Na$_{5}$O$_{6}$Os [C2/m] | PBEsol+U | highest polar LO phonon frequency 696 cm^-1
SrYScTe4 [P2/m], electrons | r2SCAN + spin-orbit coupling (remark: The undoped crystal's own electrons and holes change the coefficient by 10 μV/K or more up to 10¹⁸ per cm³ at 600 K and up to 10¹⁹ at 900 K, and the second set's often at heavier doping and lower temperature too. Those values hang on the gap, and on giving electrons and holes the same relaxation time. r2SCAN usually makes a gap too narrow. HSE06 gives these bands a gap of 0.73 eV) | S at carrier concentration 1e+18 cm⁻³ and T = 300 K -458 uV/K | S at carrier concentration 1e+19 cm⁻³ and T = 300 K -266 uV/K | S at carrier concentration 1e+20 cm⁻³ and T = 300 K -111 uV/K | S at carrier concentration 1e+21 cm⁻³ and T = 300 K -40 uV/K
HoCoC2 [Amm2] | r²SCAN | intrinsic resistivity at 300 K 55 micro-ohm cm
2H-CuAlO2 [P63/mmc], holes | PBEsol on HSE06 bands | energy of the highest-frequency phonon mode 105 meV